Computed values

homogeneous gas reaction in which TaHI4 and BH3 swap ligands to yield TaH2I3 and BH2I by ωB97X-D3(BJ) → ΔS_rxn at 298 K and 1 bar 24.5 J/(mol K), ΔZPE of reaction 1.4 kJ/mol
homogeneous gas reaction in which GeH4 and BCl3 swap ligands to yield GeH3Cl and BHCl2 by PBE0-D3(BJ)//ωB97X-D3(BJ) (remark: not checked against measurements) → 298 K reaction enthalpy 9.6 kJ/mol
reaction Rh(C2H4)2(Cp)* → Rh(C2H4)(Cp)* + C2H4* on Rh(100) by harmonic transition-state theory on rev-vdW-DF2 (remark: this method missed its lab check on barriers; an earlier saddle may be higher) → log10 of the probability of reaction per surface impingement from the gas at 300 °C 0.0
As_Se defect in a free-standing 1T-SnSe2 monolayer by r2SCAN+rVV10 (remark: not checked against measurements) → neutral formation energy referenced to solid As and solid Se 1.93 eV